First-principles data

compound & space group & system & method & remark & result \\
\hline
In2Sc4O9 & P-3c1 & n-type carriers & r2SCAN with spin–orbit coupling & - & Seebeck coefficient at 900 K (doping 1e+18 per cm³) -602 μV/K; Seebeck coefficient at 900 K (doping 1e+19 per cm³) -406 μV/K; Seebeck coefficient at 900 K (doping 1e+20 per cm³) -228 μV/K; Seebeck coefficient at 900 K (doping 1e+21 per cm³) -119 μV/K \\
AuAlTe & C2/m & holes & HSE06 with spin–orbit coupling & - & Seebeck coefficient at 900 K (doping 1e+18 per cm³) -16 μV/K; Seebeck coefficient at 900 K (doping 1e+19 per cm³) -15 μV/K; Seebeck coefficient at 900 K (doping 1e+20 per cm³) -3 μV/K; Seebeck coefficient at 900 K (doping 1e+21 per cm³) 47 μV/K \\
alpha-aluminum arsenate & - & n-type carriers & r2SCAN with spin–orbit coupling & - & Seebeck coefficient at 900 K (doping 1e+18 per cm³) -548 μV/K; Seebeck coefficient at 900 K (doping 1e+19 per cm³) -352 μV/K; Seebeck coefficient at 900 K (doping 1e+20 per cm³) -168 μV/K \\
beryllium selenide (BeSe) & P42/mnm & holes & r2SCAN with spin–orbit coupling & - & Seebeck coefficient at 900 K (doping 1e+18 per cm³) 674 μV/K; Seebeck coefficient at 900 K (doping 1e+19 per cm³) 477 μV/K; Seebeck coefficient at 900 K (doping 1e+20 per cm³) 284 μV/K; Seebeck coefficient at 900 K (doping 1e+21 per cm³) 125 μV/K \\
Ca5P8 & C2/m & holes & HSE06 with spin–orbit coupling & - & Seebeck coefficient at 900 K (doping 1e+18 per cm³) 708 μV/K; Seebeck coefficient at 900 K (doping 1e+19 per cm³) 510 μV/K; Seebeck coefficient at 900 K (doping 1e+20 per cm³) 316 μV/K; Seebeck coefficient at 900 K (doping 1e+21 per cm³) 144 μV/K \\
antifluorite rubidium selenide & Fm-3m & holes & HSE06 with spin–orbit coupling & The holes are so heavy that they may hop rather than move in bands, which the calculation assumes & Seebeck coefficient at 900 K (doping 1e+18 per cm³) 856 μV/K; Seebeck coefficient at 900 K (doping 1e+19 per cm³) 658 μV/K; Seebeck coefficient at 900 K (doping 1e+20 per cm³) 460 μV/K; Seebeck coefficient at 900 K (doping 1e+21 per cm³) 262 μV/K \\
sodium hexachlororhodate(III) (Na3RhCl6) & P-31c & holes & r2SCAN with spin–orbit coupling & The holes are so heavy that they may hop rather than move in bands, which the calculation assumes & Seebeck coefficient at 900 K (doping 1e+18 per cm³) 831 μV/K; Seebeck coefficient at 900 K (doping 1e+19 per cm³) 632 μV/K; Seebeck coefficient at 900 K (doping 1e+20 per cm³) 434 μV/K; Seebeck coefficient at 900 K (doping 1e+21 per cm³) 234 μV/K \\
YSeO3F & P21/c & n-type carriers & HSE06 with spin–orbit coupling & - & Seebeck coefficient at 900 K (doping 1e+18 per cm³) -762 μV/K; Seebeck coefficient at 900 K (doping 1e+19 per cm³) -564 μV/K; Seebeck coefficient at 900 K (doping 1e+20 per cm³) -366 μV/K; Seebeck coefficient at 900 K (doping 1e+21 per cm³) -176 μV/K \\